DFT results

According to DFT-r2SCAN, Ge₅Sn (Imm2, no. 44) has a density of 5.393 g/cm³, a mean distance to the nearest neighbour of 2.486 Å, a lattice constant a of 4.117 Å, a lattice constant b of 12.36 Å, a lattice constant c of 5.835 Å and a mean distance from the Sn site to its 4 nearest neighbours of 2.628 Å.
According to DFT-HSE06, ordered Mg₀.₂₅Zn₀.₇₅GeAs₂ (P1, no. 1) has a density of 4.947 g/cm³, a mean distance to the nearest neighbour of 2.445 Å, a lattice constant a of 6.627 Å, a lattice constant b of 6.939 Å, a lattice constant c of 8.105 Å and a mean distance from the Ge site to its 4 nearest neighbours of 2.439 Å.
According to DFT-r2SCAN, Cs₂SrFeO₆ (Fm-3m, no. 225) (remark: not the ground state) has a density of 4.997 g/cm³, a mean distance to the nearest neighbour of 2.154 Å, a lattice constant a of 8.757 Å and a mean distance from the Fe site to its 6 nearest neighbours of 1.820 Å.
According to DFT-PBEsol, CdZr2Au3 (P4/mmm) has a density of 13.08 g/cm³, a mean distance to the nearest neighbour of 2.927 Å, a lattice constant a of 3.092 Å, a lattice constant c of 11.76 Å and a mean distance from the Cd site to its 12 nearest neighbours of 2.983 Å.
At the DFT-PBEsol level, Y₂Rh₃Cu (R-3m, no. 166) shows a density of 9.052 g/cm³, a mean distance to the nearest neighbour of 2.687 Å, a lattice constant a of 5.351 Å, a lattice constant c of 12.21 Å and a mean distance from the Rh site to its 6 nearest neighbours of 2.635 Å.
According to DFT-HSE06, Li₂TeBr₄I₂ (I4/m, no. 87) has a density of 3.551 g/cm³, a mean distance to the nearest neighbour of 2.781 Å, a lattice constant a of 8.591 Å, a lattice constant c of 9.059 Å and a mean distance from the Li site to its 8 nearest neighbours of 3.561 Å.
According to DFT-r2SCAN, ordered Ge₀.₇₅Sn₀.₂₅O₂ (P2/m, no. 10) has a density of 6.417 g/cm³, a mean distance to the nearest neighbour of 1.905 Å, a lattice constant a of 4.488 Å, a lattice constant b of 2.966 Å, a lattice constant c of 9.033 Å and a β of the conventional cell of 90.35 °.
According to DFT-r2SCAN, silicon (Cmcm, no. 63) has a density of 3.115 g/cm³, a mean distance to the nearest neighbour of 2.538 Å, a lattice constant a of 2.647 Å, a lattice constant b of 6.586 Å, a lattice constant c of 3.435 Å and a mean distance from the Si site to its 8 nearest neighbours of 2.593 Å. As measured, Si (Fd-3m) has a density of 2.3 g/cm³ (298 K, rounded value).
According to r2SCAN+rVV10, Pb2ZnO2BrCl (Cm) has a density of 7.242 g/cm³, a mean distance to the nearest neighbour of 2.266 Å, a lattice constant a of 11.53 Å, a lattice constant b of 3.827 Å, a lattice constant c of 7.674 Å and a β of the conventional cell of 121.9 °.
At the DFT-r2SCAN level, PbWF₆ (P312, no. 149) shows a density of 6.184 g/cm³, a mean distance to the nearest neighbour of 2.024 Å, a lattice constant a of 5.309 Å, a lattice constant c of 5.556 Å and a mean distance from the Pb site to its 6 nearest neighbours of 2.479 Å.
According to DFT-r2SCAN, AgCuCl₆ (R-3, no. 148) has a density of 3.550 g/cm³, a mean distance to the nearest neighbour of 2.345 Å, a lattice constant a of 6.178 Å, a lattice constant c of 16.31 Å and a mean distance from the Cl site to its 2 nearest neighbours of 2.401 Å.
According to DFT-r2SCAN, CaAg₂SiS₄ (I-42m, no. 121) has a density of 3.727 g/cm³, a mean distance to the nearest neighbour of 2.312 Å, a lattice constant a of 6.035 Å, a lattice constant c of 10.08 Å and a mean distance from the Ca site to its 4 nearest neighbours of 2.784 Å.
According to DFT-r2SCAN, NiIn₂ (I4/mcm, no. 140) has a density of 8.592 g/cm³, a mean distance to the nearest neighbour of 2.701 Å, a lattice constant a of 6.315 Å, a lattice constant c of 5.589 Å and a mean distance from the Ni site to its 10 nearest neighbours of 2.720 Å.
According to DFT-PBEsol, Li₂Zn (Cmcm, no. 63) has a density of 2.905 g/cm³, a mean distance to the nearest neighbour of 2.644 Å, a lattice constant a of 4.500 Å, a lattice constant b of 9.197 Å, a lattice constant c of 4.378 Å and a mean distance from the Zn site to its 14 nearest neighbours of 2.867 Å.
At the DFT-r2SCAN level, Ca₂MgNP (P4/mmm, no. 123) shows a density of 2.654 g/cm³, a mean distance to the nearest neighbour of 2.407 Å, a lattice constant a of 4.764 Å, a lattice constant c of 4.119 Å and a mean distance from the P site to its 12 nearest neighbours of 3.222 Å.
At the DFT-r2SCAN level, cubic trivanadium silicide (-1% uniaxial strain along [110]) shows a density of 5.879 g/cm³, a mean distance to the nearest neighbour of 2.383 Å, a shortest distance from Si to its first shell of neighbours of 2.609 Å, a longest distance from Si to its first shell of neighbours of 2.622 Å and a mean transverse strain of 0.416 %. Experiment gives unstrained V3Si (A15, Pm-3n) a density of 5.76 g/cm³ (calculated from X-ray cell).